DFT-PBEsol gives SnPbGe4Si10 (space group Amm2) (+1.5% biaxial strain in the (010) plane, other dimensions held) (remark: doubtful: the gap is so narrow that the bands may be inverted) an orientationally averaged effective hole mass (harmonic average) of 0.128 mₑ.
r2SCAN+D4 gives C₆H₆S₆ (space group P2₁/c) (+2.4% uniaxial strain parallel to [010]) (remark: doubtful) an orientationally averaged effective hole mass (harmonic average) of 3.669 mₑ.
r2SCAN+rVV10 predicts that Ta₂Lu₃Y₃O₁₄ (space group C2) (+2.4% [010]/[001] shear strain) has an orientationally averaged effective hole mass (harmonic average) of 1.778 mₑ.
revTPSS gives C₈H₁₈N₂Te₄ (space group C2/m) an orientationally averaged effective hole mass (harmonic average) of 1.089 mₑ.
r2SCAN+D3(BJ) gives Pt₂SnS₃Se₃ (space group P3m1) (-2.4% equibiaxial strain in (0001), other strain components zero) an orientationally averaged effective hole mass (harmonic average) of 1.309 mₑ, an E_strain of 17.67 meV atom⁻¹ and an avg. in-plane stress (+ = tension) of -5.822 GPa.
DFT-PBEsol gives ScInN₂ (space group P3m1) (remark: doubtful) an orientationally averaged effective hole mass (harmonic average) of 0.934 mₑ.
rSCAN gives AlRb₃F₆ (space group I4/mmm) (remark: doubtful) an orientationally averaged effective hole mass (harmonic average) of 7.466 mₑ.
DFT (LDA) predicts that SiH3Cl (space group Cmc21) (at 1 GPa) (remark: doubtful) has an orientationally averaged effective hole mass (harmonic average) of 1.374 mₑ.
r2SCAN+rVV10 predicts that PtHfS₃Te (space group P3m1) (ε = +4.5% along [0001], all other strain components zero) (remark: doubtful) has an orientationally averaged effective hole mass (harmonic average) of 2.479 mₑ.
DFT (r2SCAN) gives Ga₂InSc₂N₅ (space group I4mm) an orientationally averaged effective hole mass (harmonic average) of 0.675 mₑ and a median photon energy hν for optical transitions of 5.904 eV.
r2SCAN+D3(BJ) gives BiTe₂Cl₄ (space group P-1) (remark: doubtful) an orientationally averaged effective hole mass (harmonic average) of 1.715 mₑ.
DFT-PBEsol predicts that CuC2N3 (space group Pnma) (+2% biaxial strain in the (001) plane, other dimensions held) (remark: doubtful) has an orientationally averaged effective hole mass (harmonic average) of 1.068 mₑ.
HLE17 gives Na9PTe3 (space group Pm-3m) (remark: doubtful) an orientationally averaged effective hole mass (harmonic average) of 1.490 mₑ.
rev-vdW-DF2 gives Sn₃CdO₄ (space group P4mm) an orientationally averaged effective hole mass (harmonic average) of 0.906 mₑ.
DFT-PBEsol gives TaAuBr₆ (space group R-3) (remark: doubtful) an orientationally averaged effective hole mass (harmonic average) of 0.526 mₑ.
TASK predicts that O (space group C2/m) (remark: doubtful) has an orientationally averaged effective hole mass (harmonic average) of 2.369 mₑ.